Hf1 O4 Si1 (Pmc21) by DFT-PBE -> formation energy per atom -3.06 eV/atom; vs measured: Hf1 O4 Si1 (hafnon (zircon structure), I41/amd): formation enthalpy -2050.6 kJ/mol (298 K, drop solution calorimetry)
C2 N3 Zr5 (R-3m) by PET-MAD-S 1.6 (machine-learned potential) -> average volume per atom 12.5 Å³/atom
Ga2 N1 Sb1 (P3m1), lattice fixed to that of Ga2NAs by DFT-PBE -> electronic DOS in a window of about ±0.4 eV centered on the Fermi energy 0.253 states/eV per atom
O4 Si1 Sn1 (I41md) by optB88-vdW -> electron band mass 0.27 m₀